| Crystal | Symmetry | Theory | Remark | Result |
|---|---|---|---|---|
| Zr2WN4 | Pmmn | DFT (r2SCAN) | - | E_form -1.3 eV/atom |
| Au2Hf2O5 | C2 | DFT (r2SCAN) | - | E_form -2.4 eV/atom |
| Fe2Be17 | R-3m | DFT (r2SCAN) | - | volume 8 Å^3/atom |
| Ta3Ir3Bi2 | P21/m | r2SCAN+rVV10 | - | volumetric mass density 15.92 g/cm^3; energy above the convex hull of competing phases 58 meV per atom; cohesive energy 7.04 eV/atom; DOS(E_F) 0.63 per eV per atom |
| Ag2Nb2S5 | Pnma | r2SCAN+rVV10 | - | volumetric mass density 5.45 g/cm^3; energy above the convex hull of competing phases 20 meV per atom; cohesive energy 4.77 eV/atom |
| ScHg2Sn | I4/mmm | r2SCAN+rVV10 | - | calculated band gap 0.0 eV |
| MnS2 | R-3m | r2SCAN+rVV10, by a search for non-collinear orders | - | total magnetization from a noncollinear calculation 0.00 μB per formula unit |
| Sr2LuYAl2Ti2O12 | P1 | DFT (r2SCAN) | - | total magnetic moment per atom 0.0 μB per atom |
| SrSc12S19 | P63/mmc | DFT (r2SCAN) | - | volumetric mass density 2.85 g/cm^3; energy above the convex hull of competing phases 111 meV per atom; cohesive energy 5.43 eV/atom |
| Hf2B2Bi | P-6m2 | DFT (r2SCAN) | - | volume 15 Å^3/atom |
| Y2CoTi2N5 | C2/m | DFT (r2SCAN) | - | E_form -1.5 eV/atom |
| Sr3Ti2TcO9 | C2/m | r2SCAN+U | - | calculated band gap 1.2 eV |
| ZrSnGe | P-1 | DFT (r2SCAN) | - | volume 24 Å^3/atom |
| PbTa2S7 | C2/m | r2SCAN+rVV10 | - | volume 20 Å^3/atom |
| Zr3Ti2Mn3 | Cm | DFT (r2SCAN) | - | E_form 0.0 eV/atom |
| ordered Ge0.5Si0.5H | P213 | HSE06 with spin-orbit coupling | - | HSE06 direct–fundamental gap difference including SOC 0.05 eV; HSE06 energy gap without minus with spin-orbit interaction 0.02 eV |
| Ca2LaYMg2Ta2O12 | P1 | DFT (r2SCAN) | - | G-modulus 85 GPa; elastic modulus 215 GPa |
| MnFe2IrO6 | I212121 | r2SCAN+U | - | maximum magnetic moment on an individual atom 3.95 μ_B; net magnetization 0.11 T; energy advantage of parallel spin alignment over the best alternative arrangement -76 meV per magnetic atom |
| CuSnSbS4 | P4122 | r2SCAN+rVV10 | - | E_form -0.4 eV/atom |
| GeNbO4 | I41md | DFT (r2SCAN) | - | E_form -2.3 eV/atom |
| CuHgPCl | C2/m | r2SCAN+rVV10 | - | volume 24 Å^3/atom |
| MoGeBi | I4/mmm | r2SCAN+rVV10 | - | volume 23 Å^3/atom |
| TiMnH | P4/nmm | DFT (r2SCAN) | - | maximum magnetic moment on an individual atom 3.14 μ_B; net magnetization 0.00 T; unsigned degree of spin polarisation at E_F 0.00 %; energy advantage of parallel spin alignment over the best alternative arrangement -190 meV per magnetic atom |
| La3ScGe3 | Cc | DFT (r2SCAN) | the magnetic order is undecided | maximum magnetic moment on an individual atom 0.18 μ_B; net magnetization 0.03 T; unsigned degree of spin polarisation at E_F 27 % |
| CoGaAl2 | P63/mmc | DFT (r2SCAN) | - | total magnetic moment per atom 0.0 μB per atom |
| β-YbBO3 | - | a test of r2SCAN's magnetic order (no splitting calculated) | not an altermagnet, but too close in energy to one to be ranked | mean AM spin splitting at the HSE06 level 0.000 eV |
| ScWGe2 | P21/m | DFT (r2SCAN) | - | E_form -0.2 eV/atom |
| Mg3Ru2In5 | P1 | DFT (r2SCAN) | - | total magnetic moment per atom 0.0 μB per atom |
| BaMgS2 | I-42d | r2SCANh | - | calculated minimum vertical gap between the valence and conduction bands 3.94 eV; calculated band gap in the presence of spin-orbit coupling 3.94 eV; volumetric mass density 3.48 g/cm^3; energy above the convex hull of competing phases 116 meV per atom |
| Na2TeI6 | Fddd | r2SCAN+rVV10 | - | incompressibility 10 GPa |
| SrGaSn5 | P1 | DFT (r2SCAN) | - | volume 33 Å^3/atom |
| VPd5Te2 | I4/mmm | DFT (PBEsol) | - | volume 18 Å^3/atom |